Simulation summary

crystal; space group; system; theory; result
AsSc3; Cmcm; -; r²SCAN; "shear modulus 49 GPa; modulus of elasticity 122 GPa"
hexagonal GaO3Y; P6_3cm; neutral oxygen vacancy defect; r²SCAN; change in total supercell magnetisation on introducing a vacancy 0.00 μB
Ga5V4O16(PO4)·H2O; P1; -; r²SCAN; "mass density 2.82 g/cm3; decomposition energy ΔEd (compound minus competing phases) 40 meV per atom; cohesive energy 5.22 eV per atom"
(C16H17ONSe)(C16H17O2N); P1; -; G0W0 with spin-orbit coupling; calculated bandgap energy 4.68 eV